1. Mo(CH3C(O)CHC(CH2)O) moiety bound to the (111) face of elemental molybdenum: rev-vdW-DF2 r_max(C–O), adsorbate-internal bonds 1.40 Å, C–H bond length in the adsorbate 1.15 Å
2. Ir(CH3C(O)CHC(CH2)O)(acac) adsorbed on Al/Ir-terminated IrAl(110), acac: acetylacetonate: rev-vdW-DF2 r_max(C–O), adsorbate-internal bonds 1.39 Å, r_max(Ir–O), adsorbate-internal bonds 2.04 Å
3. SiHOC(CH3)(CHC(CH3)(O)) adsorbed on Co/Si-terminated CoSi(100): rev-vdW-DF2 r_max(C–O), adsorbate-internal bonds 1.41 Å, O–Si bond length in the adsorbate 1.68 Å, Si–H bond length in the adsorbate 1.64 Å
4. Mo(NH2)(CO)4/β-Mo2N(001) (mixed Mo/N termination): rev-vdW-DF2 r_max(C–O), adsorbate-internal bonds 1.34 Å, Mo–N bond length in the adsorbate 2.24 Å
5. Al(acac)(CH3)2 adsorbed on Rh(211), acac: acetylacetonate: rev-vdW-DF2 (remark: some starts fell apart, so it may be short-lived) r_max(C–O), adsorbate-internal bonds 1.32 Å, Al–O bond length in the adsorbate 1.85 Å